First-principles data

1. γ-InSe:As (R3m) with 6.25% of Se replaced by As (1.1 × 10^21 cm^-3), bulk layered host, neutral dopants in periodic supercell geometry at the site neighboring 3 In (bottom half of the layer in z), lattice held at undoped r2SCAN+rVV10 values, site sym. 3m, w/o SOC: HSE06 on r2SCAN+rVV10 geometries (remark: not checked against measurements; another form is close in energy, and other methods may prefer it) cell volume times rms matrix element of the dopant potential between valence states separated by 0.37 Å⁻¹ and lying 0.61 eV from the band edge 240 eV Å³